* hexagonal La₂YMg₆ [P6/mmm, hexagonal], (112̄0)-oriented surface, Mg (out of 3 Mg) termination above 2 Mg (out of 3 Mg) and La₂Y: DFT-r2SCAN average surface stress (f_xx + f_yy)/2 (positive in tension) 0.6 N/m
* rhombohedral Sr₃Au₂ [R3̄, rhombohedral], neutral Au vacancy defect, Au-rich regime: DFT-r2SCAN E_form 1.79 eV
* La3Ir [Pnma], Ir and La on each other's sites, charge: 0: DFT-r2SCAN defect formation energy E_form of a closely spaced antisite pair 4.01 eV
* monoclinic KYb(BH₄)₄ [C2/c, monoclinic], (110)-oriented surface, half a layer of K termination above 4 H, from the bulk band edges: DFT-r2SCAN VBM depth below vacuum 7.28 eV